{"compound": "tungsten molybdenum rhenium sulfide WMo2ReS8", "space_group": "Pmm2", "system": "neutral Re on the Mo site (site 1 of 2), 24-atom cell", "method": "vdW-DF-C09", "N(E) within ~0.4 eV of E_F [states/eV per atom]": 0.224}
{"compound": "vanadium aluminum antimonide V6AlSb", "space_group": "Pm-3", "system": "neutral vanadium on the Sb site, 32-atom cell", "method": "r2SCAN+rVV10", "N(E) within ~0.4 eV of E_F [states/eV per atom]": 1.185}
{"compound": "TiNbH4", "space_group": "R-3m", "system": "neutral Nb-on-Ti antisite, 24-atom cell", "method": "DFT (r2SCAN)", "N(E) within ~0.4 eV of E_F [states/eV per atom]": 0.344}
{"compound": "ordered ReW0.5Mo0.5O6", "space_group": "P4mm", "method": "DFT-PBEsol", "N(E) within ~0.4 eV of E_F [states/eV per atom]": 0.156}